DFT results

Q: What does DFT-PBEsol give for SrMn2As2 (P-3m1) (remark: doubtful)?
A: The density of states within about 0.2 eV of the Fermi energy is 0.263 states/eV per atom.

Q: What does SCAN give for FeCoPtNi (#47)?
A: The density of states within about 0.2 eV of the Fermi energy is 0.441 states/eV per atom, the ⟨v_F⟩ is 4.931 10⁵ m/s, the DOS spin polarization near E_F is -29.32 % and the largest atomic spin magnetic moment is 3.218 μB.

Q: What does vdW-DF-C09 give for AlBNSb (#25)?
A: The density of states within about 0.2 eV of the Fermi energy is 0.238 states/eV per atom.

Task: estimate the DFT-PBE result for In₃B₂PSb₄ (#160).
Answer: density of states within about 0.2 eV of the Fermi energy 0.143 states/eV per atom

Task: estimate the DFT-PBEsol result for Ag (Fm-3m) (remark: doubtful).
Answer: density of states within about 0.2 eV of the Fermi energy 0.264 states/eV per atom

Q: What does DFT (LDA) give for Pt2CoNiSi4 (Pm) (at 12 GPa)?
A: The density of states within about 0.2 eV of the Fermi energy is 0.244 states/eV per atom.

Q: What does revTPSS give for B2 RuGa (#221)?
A: The density of states within about 0.2 eV of the Fermi energy is 0.859 states/eV per atom, the ⟨v_F⟩ is 4.957 10⁵ m/s, the direction-averaged Drude plasma frequency is 7.538 eV and the bulk resistivity × MFP, directional mean is 5.721 10⁻¹⁶ Ω m².

Q: What does DFT-r2SCAN give for L21 NbRu₂Al (P = 1.5 GPa)?
A: The density of states within about 0.2 eV of the Fermi energy is 0.042 states/eV per atom.

Q: What does SCAN give for TiTaCo₃Al₃ (#166)?
A: The density of states within about 0.2 eV of the Fermi energy is 0.407 states/eV per atom.

Task: estimate the DFT-PBE result for BaMnPbBi (#44) (+3.6% axial strain in the [001] direction).
Answer: density of states within about 0.2 eV of the Fermi energy 0.576 states/eV per atom, largest atomic spin magnetic moment 3.845 μB, strain-induced change in total energy 2.056 meV per atom and uniaxial tensile stress (negative in compression) 0.612 GPa

Task: estimate the PBE+D3 result for Sn₂GeC (#115) (P = 2 GPa).
Answer: density of states within about 0.2 eV of the Fermi energy 0.178 states/eV per atom and ⟨v_F⟩ 3.795 10⁵ m/s

Task: estimate the DFT-PBE result for ZnB₄Pb (#47).
Answer: density of states within about 0.2 eV of the Fermi energy 0.244 states/eV per atom